- LiFeSSe (P3m1): DFT (LDA) average DOS within approximately ±0.2 eV of the Fermi level 0.560 states/eV per atom, mean Fermi speed 4.113 10⁵ m/s, elastic stiffness constant C11 104.0 GPa, elastic stiffness constant C12 98.94 GPa, elastic stiffness constant C13 39.24 GPa, elastic stiffness constant C33 104.1 GPa
- fluorite-type Al2Cu (Fm-3m), (110) surface, 4.0 Å film: rev-vdW-DF2 (remark: doubtful: the k-mesh, or the interpolation on it, may be too coarse) average DOS within approximately ±0.2 eV of the Fermi level 0.434 states/eV per atom